First-principles data

Q: What does RPBE//rev-vdW-DF2 give for cyclo[CCHCH2CHCHCHCHCH]* on Rh(100) (remark: the same calculation in rev-vdW-DF2 missed its lab check)?
A: The formation energy w.r.t. CH4(g) + H2(g) is 9.64 eV.

Task: estimate the HSE06 result for O interstitial near the amorphous ZrO2/amorphous Al2O3 interface (5.3 Å into the amorphous ZrO2 from interface 1, bonded to 1 O + 2 Zr at charge +2, bonded to 3 Zr at charge -2, Fermi level at the VBM of amorphous ZrO2, against O2 molecules) (remark: one site in one model; not converged with the cell's size; its depth differs with its charge; not checked against measurements).
Answer: defect formation energy E_f for q = -1 3.18 eV and defect formation energy E_f for q = -2 4.10 eV

Task: estimate the r²SCAN+rVV10//rev-vdW-DF2 result for Cu(dmap) adsorbed on Al/Cu-terminated θ-CuAl2(101) (dmap: 1-dimethylamino-2-propoxide) (remark: the same calculation in rev-vdW-DF2 missed its lab check).
Answer: formation energy w.r.t. Cu(s) + CH4(g) + H2O(g) + NH3(g) + H2(g) 2.82 eV

Task: estimate the HISS result for a Si vacancy near the Si(001)/pseudomorphic Ge interface (2.1 Å into the Si from interface 1, at a site bonded to 4 Si, Fermi level at the VBM of Ge, against Si) (remark: one site in one model; the defect moves or rebonds away from this site; not checked against measurements).
Answer: defect formation energy E_f for q = -1 3.99 eV